Computed values

[transition-state theory on r²SCAN+rVV10] NH₂/NH-terminated amorphous Si₃N₄ (4.3 NH₂/nm², 4.3 NH/nm²), reaction [C2H3O2]* + Hf(OiPr)4 → OiPr* + [C2H3O2]Hf(OiPr)3 (Hf(OiPr)4 = tetraisopropoxohafnium) at a full inhibitor layer of acetic acid (bound by AcOH + NH2* → C2H3O2* + NH3; 4.3 per nm²), 1.16 nm² periodic slab, gas held at 10 Pa (remark: not checked against measurements; crowded by its periodic images; its edge-sharing tetrahedra may be unusually reactive; one patch of a glass that a learned potential made; the slab has a lower form; with estimated vibrations): lg(A/s⁻¹) for the forward reaction of the adsorbed reactant, T = 250 °C = 13.1, log10 of the rate constant from the adsorbed state in s⁻¹ at 250 °C = -10.7
[transition-state theory on r²SCAN+rVV10] amorphous SiO₂ surface bearing 4.1 OH groups per nm², reaction O-[C3H9Si]* + WF6 → O-WF5* + [C3H9Si]F at a full inhibitor layer of (dimethylamino)trimethylsilane (bound by SiMe3(NMe2) + H* → SiC3H9* + C2H7N; 2.8 per nm²), less one molecule per cell,, 1.45 nm² periodic slab, gas held at 10 Pa (remark: not checked against measurements; one patch of a glass that a learned potential made; the slab has a lower form; with estimated vibrations): lg(A/s⁻¹) for the forward reaction of the adsorbed reactant, T = 400 °C = 11.5, log10 of the rate constant from the adsorbed state in s⁻¹ at 400 °C = -1.0